{"formula": "Au₃Al", "sg": "Imm2", "xc": "PET-OMat-S (machine-learned potential)", "remark": "doubtful: it relaxed to a cell whose proportions differ from the given one's by over 8%", "lowest optical phonon at the zone centre (negative if imaginary) [cm⁻¹]": 41.00}
{"formula": "P4Se3", "sg": "Pnma", "xc": "rVV10", "lowest optical phonon at the zone centre (negative if imaginary) [cm⁻¹]": 23.70}